Simulation summary

When B on Si's site next to Zn on Si's site in diamond cubic Si [Fd-3m] (charge 0, spin 1/2, about Cs symmetry, nucleus: Si with 3 Si at 2.33 to 2.36 Å and 1 Zn at 2.34 Å, 4.02 Å from the atom with the most spin) is calculated with PBEsol on HSE06 geometries (remark: the ground state is unsure; probably depends on the cell's size), the net spin on the atom (in its Voronoi cell) is 0.008 electrons.

We ran DD-PBE0 on HSE06 geometries on the Al<sub>Si</sub>–Al<sub>Si</sub> center in quartz (silica) [P3<sub>2</sub>21, no. 154] (charge -1, spin 1/2, about C1 symmetry, nucleus: Si with 4 O at 1.58 to 1.63 Å, 3.59 Å from the atom with the most spin) and found that its net spin on the atom (in its Voronoi cell) is 0.000 electrons.

We ran HSE on the Ti<sub>Si</sub>–V<sub>N</sub> center in beta-silicon nitride (charge -3, spin 1, on the N site with 3 Si at a mean 1.74 Å, about Cs symmetry, nucleus: Si with 4 N at 1.65 to 1.76 Å, 3.31 Å from the atom with the most spin, mean of 2 alike) (remark: the ground state is unsure) and found that its net spin on the atom (in its Voronoi cell) is 0.011 electrons, its net s spin on the atom (in its PAW sphere) is 0.005 electrons, its net p spin on the atom (in its PAW sphere) is 0.005 electrons and its net d spin on the atom (in its PAW sphere) is 0.002 electrons.

We ran r²SCAN on HSE06 geometries on the V<sub>In</sub>–V<sub>P</sub> center in ZB indium phosphide (charge -1, spin 1/2, about C3v symmetry, nucleus: P with 4 In at 2.53 to 2.58 Å, 2.53 Å from the atom with the most spin, mean of 3 alike) (remark: this charge is never the stable one) and found that its net spin on the atom (in its Voronoi cell) is 0.035 electrons.

We ran DD-PBE0 on HSE06 geometries on a Li<sub>i</sub> center in m-hafnium oxide (charge 0, spin 1/2, about C1 symmetry, nucleus: Hf with 7 O at 2.07 to 2.25 Å, 3.22 Å from the atom with the most spin) (remark: this charge is never the stable one) and found that its net spin on the atom (in its Voronoi cell) is 0.155 electrons.

When a Cl<sub>C</sub> center in 4H-silicon carbide [P6<sub>3</sub>mc, no. 186] (4H polytype, charge 0, spin 1/2, on the hexagonal site of C, about Cs symmetry, nucleus: Si with 3 C at 1.83 Å, 1 Cl at 2.51 Å and 3 Si at 2.63 to 2.64 Å, with the most spin) is calculated with HSE, the net spin on the atom (in its Voronoi cell) is 0.334 electrons, the net s spin on the atom (in its PAW sphere) is 0.018 electrons, the net p spin on the atom (in its PAW sphere) is 0.136 electrons and the net d spin on the atom (in its PAW sphere) is 0.016 electrons.

We ran PBEsol on HSE06 geometries on the Si<sub>Al</sub>–V<sub>Al</sub> center in α-alumina (charge 0, spin 1, about C1 symmetry, nucleus: Si with 6 O at 1.75 to 1.88 Å, part of the defect, 3.8 Å from the atom with the most spin) and found that its net spin on the atom (in its Voronoi cell) is 0.000 electrons.

We ran HSE on an O<sub>i</sub> center in bixbyite yttrium oxide (charge -1, spin 1/2, about C1 symmetry, nucleus: Y with 7 O at 2.29 to 2.40 Å, 2.36 Å from the atom with the most spin) (remark: this charge is never the stable one) and found that its net spin on the atom (in its Voronoi cell) is -0.003 electrons, its net s spin on the atom (in its PAW sphere) is -0.001 electrons, its net p spin on the atom (in its PAW sphere) is -0.001 electrons, its net d spin on the atom (in its PAW sphere) is -0.004 electrons and its net f spin on the atom (in its PAW sphere) is 0.001 electrons.

When an Al<sub>Si</sub> center in hafnium silicate (HfSiO<sub>4</sub>) [I4<sub>1</sub>/amd, no. 141] (charge 0, spin 1/2, about Cs symmetry, nucleus: Hf with 8 O at 2.09 to 2.35 Å, 2.35 Å from the atom with the most spin) is calculated with HSE (remark: a lower, rearranged state exists), the net spin on the atom (in its Voronoi cell) is -0.009 electrons, the net p spin on the atom (in its PAW sphere) is -0.001 electrons and the net d spin on the atom (in its PAW sphere) is -0.008 electrons.

We ran PBEsol on HSE06 geometries on a Mg<sub>Sn</sub> center in rutile tin dioxide [P4<sub>2</sub>/mnm, no. 136] (charge -1, spin 1/2, about Cs symmetry, nucleus: Sn with 6 O at 2.06 to 2.07 Å, 4.82 Å from the atom with the most spin, mean of 2 alike) and found that its net spin on the atom (in its Voronoi cell) is 0.000 electrons.